amorphous ternary oxide containing gallium and zinc in a mole ratio of 1 to 2, metal with the most spin at an O vacancy (charge +1); r²SCAN (remark: not checked against measurements; a learned potential made the glass; this method's Ga and In couplings were 30 to 70% too small in two measured radicals; the isotropic part lacks core polarization; such forms are almost never the stable ones; some sites may ionize in a larger cell); mean isotropic ⁶⁹Ga HFC over 21 sites where that is Ga 1699 MHz; minimum ⁶⁹Ga A_iso over 21 sites where that is Ga 792 MHz; maximum ⁶⁹Ga A_iso over 21 sites where that is Ga 3578 MHz; 1σ of the ⁶⁹Ga Fermi-contact hyperfine coupling across 21 sites where that is Ga 649 MHz; isotropic ⁶⁹Ga hyperfine coupling (mean over the 16 sites where it's bonded to 3 O) 1666 MHz
GaN(0001), with NH2 on three in four of the top Ga atoms and NH3 on the rest, after adsorbing 1.9 HF per nm², 1.05 nm² cell; r²SCAN+rVV10 (remark: from a provisional projection; the polar slab has an unscreened field); average H–N ICOHP of added H bonded to 1 N -8.77 eV; mean H-N bond order (ICOBI) for added H bonded to 1 N 0.90
an In vacancy near the interface of HfO2 on In-terminated InAs(001), 6.7 Å into the InAs from interface 2, the lower cation-terminated (001) face of InAs against HfO2, at a site bonded to 4 As; HSE06 (remark: one site in one model; the defect moves or rebonds away from this site); net spin magnetic moment in charge state +1 0.00 μ_B; minimum arsenic–arsenic separation across the vacancy in the +1 charge state 2.48 Å
attack of OH⁻ on SiF₃-OSn(OH)₃ (a cluster representing tin silicate) that breaks the Si–O bond in water, extra explicit waters: 3, etchant: 1 M, mechanism: associative; B3LYP-D4/C-PCM (remark: this method missed its lab check; the metal has fewer neighbors than in many solids, so may react far more easily than its film; the metal may hold too few waters; forms with a further bridge, which can be much lower, were left out); Gibbs free energy increase at 25 °C between the two points that define the ωB97M-V barrier 26.8 kJ mol⁻¹
MFM capacitor of tetragonal (P4mm) PbZr₀.₅Ti₀.₅O₃ (001) with its Ir-terminated IrAl(001) top and bottom electrodes shorted, 17 cation planes thick, ending in (Zr,Ti)O2, ordered alloy, CsCl-type IrAl strained to fit the film, abrupt single-domain model, planes counted from the interface that the polarization points away from; r²SCAN+rVV10 (remark: not checked against measurements; the electrode is strained by up to 5.7%); average cation Bader charge in cation layer 1 2.38 e; average cation Bader charge in cation layer 2 1.41 e; average cation Bader charge in cation layer 3 2.46 e; average cation Bader charge in cation layer 4 1.40 e; average cation Bader charge in cation layer 5 2.46 e; average cation Bader charge in cation layer 6 1.40 e
amorphous ternary oxide containing indium and gallium in a mole ratio of 1 to 2, O atom (bonded to 2 In and 1 Ga; 3.09 Å from the defect) at interstitial H (charge -1; as a hydroxyl; nearest metals Ga at 2.4 Å, In at 2.8 Å, Ga at 2.9 Å, Ga at 3.1 Å and Ga at 3.4 Å); r²SCAN (remark: such values missed their lab check; a learned potential made the glass; metals trap two of the electrons, and in HSE06 such forms are almost never as stable as charge +1); oxygen-17 quadrupolar coupling C_Q 6.21 MHz; asymmetry parameter of the nuclear quadrupole interaction 0.35
tetragonal PbTiO₃ (space group P4mm), Pdᵢ center; r²SCAN (remark: this charge state isn't settled); Bader charge on Pd for defect charge state q = +4 0.93 e
bare AlN(10-10), ordered monolayer of the amine C18H39N (R-NH2 → RNH2*, R = octadecyl), 2.59 molecules per nm², 2 per cell; rev-vdW-DF2 (remark: this kind of calculation missed its lab check; such changes were mostly too negative; protons moved, so the layer isn't quite the equation's product); ΔWF upon coating (vacuum-level offset, band bending not included) -0.92 eV
α-cristobalite SiO₂(101) surface with 4.9 single silanol groups per nm², surface O atom (bonded to Si, and to Ge of the adsorbate; 0.3 Å below the adsorbate-free surface's top heavy atom) beside the adsorbed product of the step O-GeH3* + O3 → O-GeH2(OOOH)* (earlier: Ge2H6 binds at O-H and loses GeH3 as GeH4; GeH3 = germyl), surface concentration Γ = 0.61 nm⁻²; PBEsol ΔSCF on r²SCAN+rVV10 geometries (remark: its lab check passed, but had no case like this; the product may have lower forms); O 1s binding energy (referenced to the vacuum level of the adsorbate-free surface, calibrated to one measured line) 537.60 eV; ΔEB(O 1s) relative to the substrate line -0.34 eV
zinc-blende ZnS, Pᵢ center; G0W0@r²SCAN + r²SCAN relaxation energies (remark: a lower state may be missing; the host's gap may be too narrow; not converged with the cell's size; not checked against measurements); (1+/0) donor level above the valence band 1.75 eV; (0/1-) acceptor level above the valence band 2.37 eV
GaP, V_Ga-S_P associate, charge 0, spin 1, about C3v symmetry, nucleus: Ga with 4 P at 2.36 Å, 4.59 Å from the atom with the most spin, mean of 6 alike; HSE06 (remark: the isotropic part lacks core polarization); smallest-magnitude principal value of the ⁶⁹Ga hyperfine tensor -4.21 MHz; ⁶⁹Ga A-tensor eigenvalue of intermediate magnitude -4.38 MHz; principal value of A(⁶⁹Ga) with the greatest magnitude -4.66 MHz
bare β-Si3N4(0001), Si atom (in C6H18N3Si; bonded to H and 3 N, and to N of the surface) of reacted SiH(NMe2)3 (split into C6H18N3Si (on N and Si) and H (on N)), coverage 0.67 per nm²; HSE06 ΔSCF on r²SCAN+rVV10 geometries (remark: its lab check passed, but had no case like this; the surface is metastable, as it has a lower form; other products may be lower); Si 2p3/2 binding energy (referenced to the vacuum level of the adsorbate-free surface, calibrated to one measured line) 107.52 eV; ΔEB(Si 2p3/2) relative to the substrate line 0.70 eV
Si₀.₅Ge₀.₅(100)-(2×1):H (one H per dimer atom), etch step (*Ge)(*GeH)(*Si)SiH → the surface without it + SiH2(g) (SiH2 leaving, with its neighbour's H), at the Si that starts bonded to H at 1.49, Si at 2.36, Ge at 2.40 and Ge at 2.45 Å, whose 2.40 Å bond breaks, whose 2.36 Å bond breaks, whose 2.45 Å bond breaks, 1.22 nm² cell; r²SCAN+rVV10 (remark: its k-points omit Γ, so the gap may be too wide; one random arrangement of the alloy); HOMO level of the slab before the etch step (E_vac = 0) -5.06 eV; lowest unoccupied level of the slab relative to the vacuum level before reaction -3.38 eV
clean β-Ga₂O₃(010) surface, surface O atom (bonded to H and 2 Ga; 0.1 Å below the adsorbate-free surface's top heavy atom) beside reacted AsH3 (split into AsH2 (on Ga) and H (on O)), surface concentration Γ = 0.73 nm⁻²; HSE06 ΔSCF on r²SCAN+rVV10 geometries (remark: its lab check passed, but had no case like this; the surface is metastable, as it has a lower form; other products may be lower); O 1s binding energy (referenced to the vacuum level of the adsorbate-free surface, calibrated to one measured line) 538.48 eV; ΔEB(O 1s) relative to the substrate line 2.18 eV
P_In point defect close to the Al₂O₃/InP(001) interface, In-terminated on the InP side, 0.4 Å into the InP from interface 1, the upper cation-terminated (001) face of InP against Al2O3, at a site bonded to 3 O + 2 P, Fermi level at the VBM of InP, against black P and tetragonal In; r²SCAN (remark: one site in one model; not checked against measurements); ΔEf, charge state +1 1.78 eV; ΔEf, charge state -1 3.71 eV; ΔEf, charge state -2 4.96 eV
single Br atom + free-standing monolayer h-BN with a 6-atom, one-ring pore and 6 rim atoms each terminated by one H, where it comes down on the surface; r²SCAN+rVV10 (remark: within the noise); 2nd highest guest harmonic frequency in the rigid-sheet approximation 37 cm⁻¹; 3rd highest harmonic wavenumber of the guest with the sheet frozen 19 cm⁻¹
a-InGaZnO (In:Ga:Zn = 1:3:2), O atom (neighbours Zn at 1.98 Å (which has 5 O), In at 2.05 Å (5 O), In at 2.14 Å (6 O), In at 2.21 Å (6 O)), quenched structure 6, no defects, broadening of 1 eV, energy axis shifted so the ZnO peak matches experiment; r²SCAN with half a core hole (remark: not checked against measurements; a learned potential made the glass); O K-edge absorption intensity at the top of peak 1 of 3 (as a cross section) 0.98 Mb; X-ray absorption cross-section σ at the 2nd of 3 O K-edge peaks 0.76 Mb; O K-edge absorption cross section at the 3rd of 3 peaks 1.07 Mb
α-quartz GeO₂, Pdᵢ center; r²SCAN (remark: this charge state isn't settled); Bader charge on Pd for defect charge state q = +2 1.11 e
silicon-rich amorphous SiN:H containing 13 at.% hydrogen (modeled as Si₅₂N₅₆H₁₆), reaction Si-H + HCl → Si-Cl + H2 of one molecule with one Si-H bond, one typical 1.48 Å Si–H bond, bonded neighbours: 1 H and 3 N for the target Si, 1 Si for the outgoing H; r²SCAN+rVV10 (remark: this method missed its lab check on reaction energies; the glass is a bond-switching model); reaction energy ΔE (from the isolated molecule and bare glass, byproduct released as gas, negative if favorable) -0.85 eV
reaction Ni(CH2CHCH2)(Cp)* → Ni(CH2CHCH2)* + (Cp)* on Si-terminated NiSi2(111) precovered with 5.2 I per nm², slab cell with a surface area of 1.15 nm²; harmonic transition-state theory on r²SCAN+rVV10//rev-vdW-DF2 (remark: the same calculation in rev-vdW-DF2 missed its lab check on clean surfaces' barriers; any barrier to entering the layer is left out; DFT didn't follow the whole path; may be too fast, as any rise to the separated fragments isn't counted); common logarithm of the reaction probability per surface collision from the gas phase at 300 °C, layer blocking not included -4.0
Ta₂C (space group P3̄m1), Pd solute, chemical potentials bounded by the elemental phases or spontaneous vacancy formation, competing compounds not considered; RPBE on r²SCAN geometries (remark: not checked against measurements); activation energy for interstitial diffusion at equilibrium under Ta-rich conditions, referenced to the most stable site 6.34 eV; activation energy for interstitial diffusion at equilibrium under C-rich conditions, referenced to the most stable site 7.33 eV
(111) CdF₂ surface, reaction Cd* + F* + Sn(acac)2(g) → Cd(acac)* + SnF(acac)(g) at a top Cd atom (originally bonded to 7 F), 1.50 nm² slab cell; rev-vdW-DF2//r²SCAN+rVV10 (remark: not checked against measurements); reaction energy ΔE for taking up the ligand -0.08 eV
am-HfO₂ with a surface OH concentration of 6.7 per nm², Br atom (in Br3Si; bonded to Si; one of 3 alike) of reacted SiBr4 (split into Br3Si (on O) and Br (on Hf)), surface concentration Γ = 0.84 nm⁻²; HSE06 ΔSCF on r²SCAN+rVV10 geometries (remark: its lab check passed, but had no case like this; one small patch, and a learned potential made the glass; other products may be lower); Br 3d5/2 binding energy (referenced to the vacuum level of the adsorbate-free surface, calibrated to one measured line) 74.53 eV
Si–O bond scission of Si(CH₃)₂–O by aqueous HF in cyclic Si(CH₃)₂O(SiH₂O) (cluster model for a low-dielectric-constant organosilicate), extra explicit waters: 3, etchant: 1 M, mechanism: associative; ωB97M-V/SMD//B3LYP-D4 (remark: this method missed its lab check); electronic energy of the pre-reaction complex with respect to the separated reactants -20.3 kJ mol⁻¹; electronic energy of the product complex relative to the isolated reactants -145.6 kJ mol⁻¹
wet-chemical oxidation of the Ge-Si bond in SiGe (Ge(OH)₃-SiH₃ cluster) by F⁻-containing aqueous H₂O₂, cluster + 3 explicit waters, 1 mol dm⁻³ etchant as a preassociated complex, competing non-lowest path, multistep oxidation; ωB97M-V/C-PCM//B3LYP-D4 (remark: this method missed its lab check; ωB97M-V's barriers for Ge and SiGe are far above those from measured etch rates); Gibbs energy of activation at 25 °C taken as the largest increase from the reactants or any preceding minimum 95.2 kJ mol⁻¹
Ti₂AlN (space group P6₃/mmc), Fᵢ migration, rate-limiting saddle for three-dimensional diffusion, F bonded to 1 Al and 3 Ti, with host N atoms pushed off their ideal sites; r²SCAN; F vibrational energy ħω (lowest of three modes, frozen host lattice) 33 meV; F LVM energy (middle of 3 modes, fixed host) 44 meV; highest vibrational mode energy ħω of F (host atoms fixed) 70 meV
an antiparallel bilayer of CdI2-type ZnCl2 on GaS in AbbA CbA stacking, sites lettered from the bottom, anions in capitals, strained to a common lattice; LDA (remark: not checked against measurements); E − E(AbbA BaC) 1.58 meV per unit cell; vdW gap d_vdW (atomic plane to atomic plane) 3.008 Å; potential step (top vacuum minus bottom vacuum) 109.3 mV; frequency of the shearing vibration between rigid layers 16.7 cm⁻¹; rigid-layer breathing mode frequency 31.7 cm⁻¹
bare (110)-oriented copper surface, adsorbed product of the step SiH2Cl2 → SiH2Cl* + Cl*, surface concentration Γ = 0.93 nm⁻²; r²SCAN on r²SCAN+rVV10 geometries (remark: the product may have lower forms); work function after adsorption 4.95 eV
bare RuO2(110), ordered monolayer of the sulfonic acid C6H6O3S (R-SO3H → RSO3* + H*, R = phenyl, H* on a surface anion), 2.55 molecules per nm², 1 per cell; BEEF-vdW on rev-vdW-DF2 geometries (remark: this kind of calculation missed its lab check; r2SCAN+rVV10's magnetism here may be an artefact; such changes were mostly too negative; without spin, though the layer may be magnetic); coating-induced work function change -0.52 eV
initially bare monoclinic ZrO2(-111), then modified (O replaced by 2 F: 10.5 per nm²), recoil ejection of ZrF from the surface, kick along the outward normal to the group ZrF as a whole with ligands that it shared with its neighbours, which has 3 Zr-O, 4 Zr-F and 1 F-Zr bonds to the surface and whose Zr lies 4.33 Å below the highest atom, 1.33 nm² cell at 0 K; r²SCAN molecular dynamics (remark: not checked against measurements); est. post-escape outward K.E. of ZrF₂O (recoil energy 21.13 eV) 2.75 eV; est. post-escape outward K.E. of ZrF₂O (recoil energy 23.82 eV) 5.86 eV; est. post-escape outward K.E. of ZrF₂O (recoil energy 30.27 eV) 12.09 eV
Ru(cyclo[CH2CHCHCHCHCH])(C6H6) adsorbed on Al/Ru-terminated RuAl(110); r²SCAN+rVV10//rev-vdW-DF2 (remark: the same calculation in rev-vdW-DF2 missed its lab check; an adsorbate's ring lies on the surface, and has nearly left its metal; the slab's lower magnetic state isn't used); ΔEf (vs. Ru(s), CH₄(g), H₂(g)) 12.58 eV
WSi2 (space group I4/mmm), interstitial Rh; RPBE on r²SCAN geometries (remark: not checked against measurements; may not be converged with the cell's size); dissolution energy of Rh, referenced to bulk Rh 3.53 eV